First-principles data

Compound & Space group & Theory & Result \\
\hline
monoclinic BiCoPaO5 & C2/c, monoclinic & r²SCAN+U & shortest Co–O distance 1.93 angstrom; shortest Pa–O distance 2.14 angstrom; shortest Bi–O distance 2.25 angstrom \\
monoclinic Mg2AsPO7 & Cm, monoclinic & DFT (r2SCAN) & shortest P–O distance 1.53 angstrom; shortest As–O distance 1.66 angstrom; shortest Mg–O distance 2.02 angstrom \\
orthorhombic Ca3RhZn & Pmmn, orthorhombic & DFT (r2SCAN) & shortest Rh–Zn distance 2.46 angstrom; shortest Ca–Rh distance 2.91 angstrom \\
Ca2PdP2 & C2/m & DFT (r2SCAN) & distance between nearest phosphorus atoms 2.26 angstrom; shortest Pd–P distance 2.42 angstrom; shortest Ca–P distance 2.87 angstrom \\
ScFeRhSi2 & I-4m2 & DFT (r2SCAN) & shortest Fe–Si distance 2.31 angstrom; shortest Rh–Si distance 2.31 angstrom; shortest Sc–Si distance 3.02 angstrom \\
monoclinic Y4CuSeS2 & P2/m, monoclinic & DFT (r2SCAN) & shortest Y–S distance 2.76 angstrom; shortest Y–Cu distance 2.80 angstrom; shortest Y–Se distance 2.87 angstrom \\
rhombohedral Zr2Mn3Ni & R-3m, rhombohedral & DFT (r2SCAN) & shortest Mn–Ni distance 2.53 angstrom; shortest Zr–Mn distance 2.94 angstrom \\
K2Na3InCl6 & C2/m & r²SCAN+rVV10 & shortest Na–Cl distance 2.80 angstrom; shortest K–Cl distance 3.08 angstrom; shortest In–Cl distance 3.11 angstrom \\
hexagonal V4AuGeN2 & P-6m2, hexagonal & DFT (r2SCAN) & shortest V–N distance 2.00 angstrom; shortest V–Ge distance 2.65 angstrom; shortest V–Au distance 2.81 angstrom \\
monoclinic Ac2MgHfS6 & P2_1/c, monoclinic & DFT (r2SCAN) & shortest Hf–S distance 2.52 angstrom; shortest Mg–S distance 2.53 angstrom; shortest Ac–S distance 2.98 angstrom \\
triclinic Li4FeVTe2O12 & P1, triclinic & r²SCAN+U & shortest V–O distance 1.72 angstrom; shortest Te–O distance 1.86 angstrom; shortest Li–O distance 1.93 angstrom; shortest Fe–O distance 1.94 angstrom \\
tetragonal MnGa2Se4 & P-42m, tetragonal & r²SCAN+rVV10 & shortest Ga–Se distance 2.42 angstrom; shortest Mn–Se distance 2.52 angstrom \\
Ca2Lu2CSb2 & I4/mmm & r²SCAN+rVV10 & shortest Lu–C distance 2.35 angstrom; shortest Ca–C distance 2.59 angstrom; shortest Lu–Sb distance 3.18 angstrom \\
triclinic TeI4 & P-1, triclinic & r²SCAN+rVV10 & shortest Te–I distance 2.76 angstrom \\
trigonal La2ScS3 & P-3m1, trigonal & DFT (r2SCAN) & shortest Sc–S distance 2.67 angstrom; shortest La–S distance 2.90 angstrom \\
cubic Rb4MgU3O12 & Im-3m, cubic & DFT (r2SCAN) & shortest U–O distance 1.98 angstrom; shortest Mg–O distance 2.30 angstrom; shortest Rb–O distance 3.03 angstrom \\